Relaxed structures from a DFT study of SiHCl2 adsorbed on Co/Si-terminated CoSi(100) precovered with 13.7 Si per nm²

They can include metastable forms and reference structures, such as a clean host or a free molecule. Learned potentials proposed many of the starting structures, and made any amorphous part.

A slab (Cl2Co48HSi65), relaxed in rev-vdW-DF2 with the first 48 atoms held:
116
Lattice="12.4992 0 0 -3.1248 9.3744 0 0 0 27.5" pbc="T T F"
Co 0 2.219 6
Co 6.25 2.219 6
Co 3.125 5.344 6
Co 9.374 5.344 6
Co 0 8.469 6
Co 6.25 8.469 6
Si 0.983 0 6.055
Si 7.232 0 6.055
Si 4.107 3.125 6.055
Si 10.357 3.125 6.055
Si 0.983 6.25 6.055
Si 7.232 6.25 6.055
Si 4.687 0.58 6.874
Si 10.937 0.58 6.874
Co 2.468 1.562 6.929
Co 8.718 1.562 6.929
Si 1.562 3.704 6.874
Si 7.812 3.704 6.874
Co -0.657 4.687 6.929
Co 5.593 4.687 6.929
Si -1.562 6.829 6.874
Si 4.687 6.829 6.874
Co 2.468 7.812 6.929
Co 8.718 7.812 6.929
Co 4.687 2.468 8.21
Co 10.937 2.468 8.21
Co 1.562 5.593 8.21
Co 7.812 5.593 8.21
Co -1.562 8.718 8.21
Co 4.687 8.718 8.21
Si 0.58 1.562 8.264
Si 6.829 1.562 8.264
Si 3.704 4.687 8.264
Si 9.954 4.687 8.264
Si 0.58 7.812 8.264
Si 6.829 7.812 8.264
Co 5.344 0 9.138
Co 11.594 0 9.138
Si 3.125 0.983 9.084
Si 9.374 0.983 9.084
Co 2.219 3.125 9.138
Co 8.469 3.125 9.138
Si 0 4.107 9.084
Si 6.25 4.107 9.084
Co -0.906 6.25 9.138
Co 5.344 6.25 9.138
Si 3.125 7.232 9.084
Si 9.374 7.232 9.084
Co 0.013 2.221 10.407
Co 6.262 2.213 10.411
Co 3.118 5.333 10.432
Co 9.386 5.337 10.421
Co -0.006 8.461 10.43
Co 6.241 8.461 10.431
Si 0.984 0.014 10.51
Si 7.236 0.009 10.511
Si 4.118 3.119 10.473
Si 10.364 3.134 10.487
Si 0.977 6.241 10.488
Si 7.237 6.248 10.467
Si 4.694 0.585 11.268
Si 10.94 0.589 11.268
Si 1.556 3.688 11.301
Si 7.807 3.684 11.296
Co 5.609 4.7 11.319
Si 4.679 6.844 11.302
Si -1.573 6.855 11.296
Co 2.489 7.801 11.309
Co 8.733 7.802 11.309
Co 2.452 1.575 11.366
Co 8.692 1.576 11.385
Co -0.648 4.702 11.351
Co 4.725 2.465 12.607
Co 10.967 2.464 12.598
Co 7.837 5.516 12.614
Si 3.742 4.614 12.666
Co 1.532 5.501 12.659
Si 0.606 7.761 12.733
Si 6.835 7.764 12.736
Co 4.714 8.748 12.735
Co -1.535 8.769 12.726
Si 9.997 4.643 12.76
Si 0.604 1.607 12.867
Si 6.844 1.588 12.865
Co 2.217 9.276 13.446
Co 8.471 9.268 13.427
Si 3.24 0.915 13.46
Si 9.487 0.922 13.47
Si 6.212 4.075 13.513
Co -0.961 6.296 13.501
Co 5.278 6.253 13.538
Si 9.329 7.136 13.461
Si 3.08 7.179 13.462
Si -0.018 4.07 13.589
Co 2.292 3.094 13.703
Co 8.445 3.122 13.724
Si 2.784 5.23 14.838
Si 8.361 5.228 14.918
Si -0.862 7.912 15.138
Si 0.451 0.106 15.214
Si 5.436 7.801 15.229
Si 3.577 9.325 15.243
Si 7.377 9.263 15.516
Si 9.689 2.169 15.647
Si 3.506 2.284 15.591
Si -1.859 5.753 15.624
Si 1.121 9.31 15.558
Si 7.376 2.215 15.651
Si 1.181 2.347 15.707
Si 6.082 5.535 15.686
Si -0.877 3.585 15.788
Si 5.447 3.403 16.439
Si 5.524 3.196 18.771
Cl 5.566 1.195 19.305
Cl 7.292 4.094 19.379
H 4.421 3.836 19.538

A slab (Cl2Co48HSi65), relaxed in rev-vdW-DF2 with the first 48 atoms held:
116
Lattice="12.4992 0 0 -3.1248 9.3744 0 0 0 27.5" pbc="T T F"
Co 0 2.219 6
Co 6.25 2.219 6
Co 3.125 5.344 6
Co 9.374 5.344 6
Co 0 8.469 6
Co 6.25 8.469 6
Si 0.983 0 6.055
Si 7.232 0 6.055
Si 4.107 3.125 6.055
Si 10.357 3.125 6.055
Si 0.983 6.25 6.055
Si 7.232 6.25 6.055
Si 4.687 0.58 6.874
Si 10.937 0.58 6.874
Co 2.468 1.562 6.929
Co 8.718 1.562 6.929
Si 1.562 3.704 6.874
Si 7.812 3.704 6.874
Co -0.657 4.687 6.929
Co 5.593 4.687 6.929
Si -1.562 6.829 6.874
Si 4.687 6.829 6.874
Co 2.468 7.812 6.929
Co 8.718 7.812 6.929
Co 4.687 2.468 8.21
Co 10.937 2.468 8.21
Co 1.562 5.593 8.21
Co 7.812 5.593 8.21
Co -1.562 8.718 8.21
Co 4.687 8.718 8.21
Si 0.58 1.562 8.264
Si 6.829 1.562 8.264
Si 3.704 4.687 8.264
Si 9.954 4.687 8.264
Si 0.58 7.812 8.264
Si 6.829 7.812 8.264
Co 5.344 0 9.138
Co 11.594 0 9.138
Si 3.125 0.983 9.084
Si 9.374 0.983 9.084
Co 2.219 3.125 9.138
Co 8.469 3.125 9.138
Si 0 4.107 9.084
Si 6.25 4.107 9.084
Co -0.906 6.25 9.138
Co 5.344 6.25 9.138
Si 3.125 7.232 9.084
Si 9.374 7.232 9.084
Co 0.013 2.221 10.407
Co 6.262 2.213 10.411
Co 3.118 5.334 10.432
Co 9.386 5.336 10.421
Co -0.006 8.461 10.43
Co 6.242 8.461 10.431
Si 0.984 0.014 10.51
Si 7.236 0.009 10.512
Si 4.118 3.119 10.474
Si 10.363 3.134 10.487
Si 0.978 6.241 10.488
Si 7.237 6.248 10.467
Si 4.694 0.585 11.268
Si 10.94 0.589 11.268
Si 1.556 3.688 11.3
Si 7.807 3.684 11.296
Co 5.61 4.699 11.319
Si 4.679 6.844 11.302
Si -1.572 6.854 11.296
Co 2.489 7.802 11.309
Co 8.733 7.802 11.309
Co 2.452 1.575 11.364
Co 8.691 1.576 11.386
Co -0.648 4.702 11.351
Co 4.724 2.466 12.61
Co 10.966 2.464 12.599
Co 7.838 5.515 12.614
Si 3.743 4.617 12.666
Co 1.532 5.503 12.657
Si 0.607 7.762 12.734
Si 6.836 7.764 12.734
Co 4.714 8.748 12.735
Co -1.535 8.769 12.725
Si 9.997 4.642 12.761
Si 0.604 1.608 12.868
Si 6.844 1.588 12.867
Co 2.219 9.276 13.447
Co 8.471 9.268 13.426
Si 3.239 0.914 13.456
Si 9.487 0.921 13.469
Si 6.213 4.075 13.515
Co -0.96 6.295 13.501
Co 5.279 6.254 13.538
Si 9.329 7.136 13.461
Si 3.079 7.179 13.463
Si -0.017 4.07 13.589
Co 2.29 3.098 13.697
Co 8.444 3.119 13.729
Si 2.785 5.231 14.839
Si 8.362 5.229 14.917
Si -0.862 7.909 15.14
Si 0.455 0.107 15.21
Si 5.434 7.806 15.226
Si 3.572 9.327 15.251
Si 7.379 9.265 15.516
Si 9.696 2.173 15.64
Si 3.514 2.291 15.571
Si -1.856 5.75 15.622
Si 1.12 9.312 15.555
Si 7.381 2.213 15.668
Si 1.189 2.345 15.709
Si 6.079 5.536 15.686
Si -0.868 3.585 15.792
Si 5.45 3.404 16.442
Si 5.193 3.245 18.767
Cl 5.043 1.26 19.342
Cl 3.443 4.229 19.275
H 6.292 3.855 19.565

A slab (Cl2Co48HSi65), relaxed in rev-vdW-DF2 with the first 48 atoms held:
116
Lattice="12.4992 0 0 -3.1248 9.3744 0 0 0 27.5" pbc="T T F"
Co 0 2.219 6
Co 6.25 2.219 6
Co 3.125 5.344 6
Co 9.374 5.344 6
Co 0 8.469 6
Co 6.25 8.469 6
Si 0.983 0 6.055
Si 7.232 0 6.055
Si 4.107 3.125 6.055
Si 10.357 3.125 6.055
Si 0.983 6.25 6.055
Si 7.232 6.25 6.055
Si 4.687 0.58 6.874
Si 10.937 0.58 6.874
Co 2.468 1.562 6.929
Co 8.718 1.562 6.929
Si 1.562 3.704 6.874
Si 7.812 3.704 6.874
Co -0.657 4.687 6.929
Co 5.593 4.687 6.929
Si -1.562 6.829 6.874
Si 4.687 6.829 6.874
Co 2.468 7.812 6.929
Co 8.718 7.812 6.929
Co 4.687 2.468 8.21
Co 10.937 2.468 8.21
Co 1.562 5.593 8.21
Co 7.812 5.593 8.21
Co -1.562 8.718 8.21
Co 4.687 8.718 8.21
Si 0.58 1.562 8.264
Si 6.829 1.562 8.264
Si 3.704 4.687 8.264
Si 9.954 4.687 8.264
Si 0.58 7.812 8.264
Si 6.829 7.812 8.264
Co 5.344 0 9.138
Co 11.594 0 9.138
Si 3.125 0.983 9.084
Si 9.374 0.983 9.084
Co 2.219 3.125 9.138
Co 8.469 3.125 9.138
Si 0 4.107 9.084
Si 6.25 4.107 9.084
Co -0.906 6.25 9.138
Co 5.344 6.25 9.138
Si 3.125 7.232 9.084
Si 9.374 7.232 9.084
Co 0.013 2.221 10.407
Co 6.262 2.213 10.411
Co 3.118 5.334 10.431
Co 9.386 5.337 10.421
Co -0.006 8.461 10.431
Co 6.242 8.46 10.431
Si 0.984 0.014 10.51
Si 7.236 0.009 10.511
Si 4.118 3.119 10.473
Si 10.364 3.134 10.487
Si 0.978 6.241 10.488
Si 7.237 6.248 10.467
Si 4.694 0.585 11.269
Si 10.94 0.589 11.268
Si 1.556 3.688 11.3
Si 7.807 3.684 11.296
Co 5.61 4.699 11.319
Si 4.679 6.844 11.302
Si -1.572 6.855 11.296
Co 2.489 7.802 11.31
Co 8.733 7.802 11.309
Co 2.452 1.575 11.365
Co 8.692 1.576 11.385
Co -0.648 4.702 11.35
Co 4.724 2.465 12.608
Co 10.966 2.464 12.599
Co 7.838 5.515 12.614
Si 3.743 4.616 12.665
Co 1.532 5.503 12.657
Si 0.607 7.762 12.734
Si 6.835 7.764 12.735
Co 4.714 8.748 12.735
Co -1.534 8.77 12.727
Si 9.997 4.643 12.761
Si 0.604 1.608 12.867
Si 6.844 1.588 12.865
Co 8.471 9.268 13.426
Si 3.239 0.914 13.459
Si 9.487 0.921 13.469
Si 6.212 4.075 13.514
Co -0.961 6.295 13.501
Co 5.278 6.253 13.537
Si 9.329 7.136 13.461
Si 3.08 7.178 13.462
Co 2.218 9.275 13.45
Si -0.018 4.07 13.589
Co 2.289 3.097 13.697
Co 8.446 3.12 13.726
Si 2.786 5.23 14.839
Si 8.362 5.228 14.918
Si -0.861 7.911 15.139
Si 0.453 0.107 15.211
Si 5.439 7.799 15.229
Si 3.583 9.325 15.241
Si 7.38 9.263 15.516
Si 9.695 2.171 15.642
Si 3.509 2.291 15.574
Si -1.858 5.752 15.623
Si 1.122 9.312 15.561
Si 7.382 2.212 15.659
Si 1.185 2.347 15.707
Si 6.081 5.531 15.686
Si -0.872 3.587 15.791
Si 5.449 3.396 16.435
Si 5.308 3.292 18.771
H 5.226 1.941 19.391
Cl 3.625 4.344 19.358
Cl 6.996 4.219 19.535

A slab (Cl2Co48HSi65), relaxed in rev-vdW-DF2 with the first 48 atoms held:
116
Lattice="12.4992 0 0 -3.1248 9.3744 0 0 0 27.5" pbc="T T F"
Co 0 2.219 6
Co 6.25 2.219 6
Co 3.125 5.344 6
Co 9.374 5.344 6
Co 0 8.469 6
Co 6.25 8.469 6
Si 0.983 0 6.055
Si 7.232 0 6.055
Si 4.107 3.125 6.055
Si 10.357 3.125 6.055
Si 0.983 6.25 6.055
Si 7.232 6.25 6.055
Si 4.687 0.58 6.874
Si 10.937 0.58 6.874
Co 2.468 1.562 6.929
Co 8.718 1.562 6.929
Si 1.562 3.704 6.874
Si 7.812 3.704 6.874
Co -0.657 4.687 6.929
Co 5.593 4.687 6.929
Si -1.562 6.829 6.874
Si 4.687 6.829 6.874
Co 2.468 7.812 6.929
Co 8.718 7.812 6.929
Co 4.687 2.468 8.21
Co 10.937 2.468 8.21
Co 1.562 5.593 8.21
Co 7.812 5.593 8.21
Co -1.562 8.718 8.21
Co 4.687 8.718 8.21
Si 0.58 1.562 8.264
Si 6.829 1.562 8.264
Si 3.704 4.687 8.264
Si 9.954 4.687 8.264
Si 0.58 7.812 8.264
Si 6.829 7.812 8.264
Co 5.344 0 9.138
Co 11.594 0 9.138
Si 3.125 0.983 9.084
Si 9.374 0.983 9.084
Co 2.219 3.125 9.138
Co 8.469 3.125 9.138
Si 0 4.107 9.084
Si 6.25 4.107 9.084
Co -0.906 6.25 9.138
Co 5.344 6.25 9.138
Si 3.125 7.232 9.084
Si 9.374 7.232 9.084
Co 0.007 2.216 10.411
Co 6.266 2.217 10.409
Co 3.127 5.335 10.436
Co 9.376 5.334 10.429
Co -0.006 8.468 10.431
Co 6.242 8.457 10.427
Si 0.985 0.009 10.509
Si 7.236 0.013 10.508
Si 4.119 3.122 10.479
Si 10.362 3.128 10.48
Si 7.234 6.238 10.478
Si 0.982 6.252 10.476
Si 4.693 0.588 11.27
Si 10.938 0.589 11.264
Si 1.55 3.689 11.297
Si 7.808 3.678 11.3
Co -0.65 4.703 11.32
Si -1.572 6.848 11.297
Si 4.681 6.844 11.298
Co 2.487 7.812 11.308
Co 8.738 7.795 11.308
Co 2.443 1.575 11.376
Co 8.701 1.575 11.379
Co 5.611 4.693 11.352
Co 4.721 2.453 12.606
Co 10.973 2.487 12.608
Co 1.531 5.522 12.625
Co 7.825 5.486 12.648
Si 3.739 4.615 12.681
Si 0.603 7.768 12.74
Si 6.843 7.755 12.71
Co -1.536 8.75 12.731
Co 4.717 8.742 12.722
Si 0.584 1.591 12.842
Si 10.005 4.634 12.756
Si 6.86 1.581 12.878
Co 8.459 9.268 13.415
Si 3.227 0.919 13.463
Si 9.492 0.924 13.465
Co -0.935 6.249 13.493
Co 5.294 6.287 13.547
Si 9.331 7.138 13.471
Si 3.079 7.196 13.462
Co 2.211 9.285 13.455
Si 6.213 4.05 13.578
Si -0.022 4.093 13.553
Co 2.223 3.106 13.682
Co 8.498 3.097 13.732
Si 2.782 5.254 14.821
Si 8.427 5.238 14.926
Si 5.419 7.906 15.147
Si 0.461 0.051 15.187
Si -0.872 7.824 15.198
Si 3.525 9.354 15.289
Si 7.381 9.3 15.527
Si 3.396 2.242 15.632
Si 9.725 2.215 15.631
Si 1.07 2.357 15.593
Si -1.735 5.619 15.572
Si 1.091 9.286 15.552
Si 7.419 2.196 15.696
Si 6.158 5.682 15.749
Si 5.434 3.48 15.861
Si -0.903 3.52 16.337
Si -0.747 3.378 18.667
Cl -0.407 1.406 19.214
Cl 0.878 4.52 19.255
H 10.571 3.857 19.439
